Task: estimate the PET-OMat-S (machine-learned potential) result for SrPt4In in F-43m, #216 (remark: without LO-TO splitting).
Answer: highest zone-center phonon frequency 202 cm-1